Computed values

## zincblende CdTe (F-43m, cubic), -1.2% [110] uniaxial strain
GGA-PBE results
computed smallest direct gap: 0.582 eV
expt.: unstrained CdTe (zinc blende, F-43m): band gap = 1.5 eV